Simulation summary

DFT (r2SCAN) gives the (100) surface of MgTiZn2 in P4/mmm (ending in TiZn over MgZn and, on the other side, ending in MgZn over TiZn) a mean surface energy γ of 1.47 J/m^2 and a mean tensile surface stress averaged over in-plane directions of 1.4 N/m.
DFT (r2SCAN) predicts that a (101)-oriented weberite-type Ag$_{2}$Te$_{2}$O$_{7}$ surface (terminated by 2 O, with 2 O and AgTe$_{3}$ beneath and, on the other side, terminated by 2 O, with O beneath) has a mean surface energy γ of 1.03 J/m^2 and a mean tensile surface stress averaged over in-plane directions of 1.6 N/m.